At the r²SCAN level, F at the Rh Σ3 (112)[1-10] symmetric tilt GB (fcc) (substituting for Rh 3.6 Å from the boundary plane, one solute atom per 0.71 nm²) (remark: this method missed its lab check) shows a solute segregation energy, referenced to a substitutional site in bulk Rh (negative values favour segregation) of -0.28 eV.